Simulation summary

| Formula | System | Functional | Remark | Result |
|---|---|---|---|---|
| reaction Ru(EtCp)* → Ru* + (EtCp)* on Ru(0001) | - | harmonic transition-state theory on r2SCAN+rVV10//rev-vdW-DF2 | the same calculation in rev-vdW-DF2 missed its lab check on barriers; DFT didn't follow the whole path | log10 of the forward rate constant in s⁻¹ (200 °C) 1.8; log10 of the forward rate constant in s⁻¹ (300 °C) 3.6; log10 of the forward rate constant in s⁻¹ (400 °C) 4.8; log10 of the backward rate constant in s⁻¹ (300 °C, per site at unit coverages) 3.4 |
| H-transfer step from adsorbed PH3 to the Rh(111) surface, PH3* → PH2* + H* | - | harmonic transition-state theory on rev-vdW-DF2 | this method missed its lab check on barriers; the saddle is mainly another motion than the bond's breaking | log10 of the forward rate constant in s⁻¹ (200 °C) 11.1; log10 of the forward rate constant in s⁻¹ (300 °C) 11.3; log10 of the forward rate constant in s⁻¹ (400 °C) 11.4; log10 of the backward rate constant in s⁻¹ (300 °C, per site at unit coverages) 4.5; log10 of the reaction probability per collision from the gas (300 °C) 0.0 |
| dissociation of adsorbed MoF6 into adsorbed MoF5 and F on NH-precovered Mo(110) (10.7 NH per nm²) | 1.12 nm² surface supercell | harmonic transition-state theory on rev-vdW-DF2 | this method missed its lab check on clean surfaces' barriers; DFT didn't follow the whole path; may be too fast, as any rise to the separated fragments isn't counted | log10 of the forward rate constant in s⁻¹ (200 °C) 2.7; log10 of the forward rate constant in s⁻¹ (300 °C) 4.1; log10 of the forward rate constant in s⁻¹ (400 °C) 5.1 |
| dissociation of adsorbed SiHN(CH3)2 into adsorbed N(CH3)2 and SiH on the Si-terminated Mo5Si3(110) surface | - | harmonic transition-state theory on RPBE//rev-vdW-DF2 | - | log10 of the forward rate constant in s⁻¹ (200 °C) 0.1; log10 of the forward rate constant in s⁻¹ (300 °C) 2.2; log10 of the forward rate constant in s⁻¹ (400 °C) 3.7; log10 of the backward rate constant in s⁻¹ (300 °C, per site at unit coverages) 3.5 |
| H-transfer step from adsorbed CH2CHC to the Ir(211) surface, CH2CHC* → CHCHC* + H* | - | harmonic transition-state theory on rev-vdW-DF2 | this method missed its lab check on barriers | log10 of the forward rate constant in s⁻¹ (200 °C) 11.9; log10 of the forward rate constant in s⁻¹ (300 °C) 12.1; log10 of the forward rate constant in s⁻¹ (400 °C) 12.3; log10 of the backward rate constant in s⁻¹ (300 °C, per site at unit coverages) 5.8 |
| elementary step Ti(NH)F2* → TiNF2* + H* at the N/Ti-terminated (100) surface of TiN | - | harmonic transition-state theory on optB88-vdW//rev-vdW-DF2 | the same calculation in rev-vdW-DF2 missed its lab check on barriers | log10 of the forward rate constant in s⁻¹ (200 °C) -0.2; log10 of the forward rate constant in s⁻¹ (300 °C) 1.9; log10 of the forward rate constant in s⁻¹ (400 °C) 3.3; log10 of the backward rate constant in s⁻¹ (300 °C, per site at unit coverages) 7.2 |
| fragmentation of adsorbed SiH2I2 into adsorbed SiH2I and one iodine adatom on the Si-terminated (112) face of tetragonal MoSi2 with silicon predeposited at an areal density of 16.9 atoms/nm² | 1.24 nm² surface supercell | harmonic transition-state theory on r2SCAN+rVV10//rev-vdW-DF2 | the same calculation in rev-vdW-DF2 missed its lab check on clean surfaces' barriers; the surface itself rearranges; the layer rearranges into a lower form than its reference; the layer has a lower arrangement that the search missed; counts from the reactant's rearranged layer | log10 of the forward rate constant in s⁻¹ (200 °C) 10.3; log10 of the forward rate constant in s⁻¹ (300 °C) 10.6; log10 of the forward rate constant in s⁻¹ (400 °C) 10.9; log10 of the backward rate constant in s⁻¹ (300 °C, per site at unit coverages) -4.0 |
| the reaction BC* → B* + C* on Al/Sc-terminated Al3Sc(111) | - | harmonic transition-state theory on optB88-vdW//rev-vdW-DF2 | the same calculation in rev-vdW-DF2 missed its lab check on barriers | log10 of the forward rate constant in s⁻¹ (200 °C) 2.3; log10 of the forward rate constant in s⁻¹ (300 °C) 4.2; log10 of the forward rate constant in s⁻¹ (400 °C) 5.5 |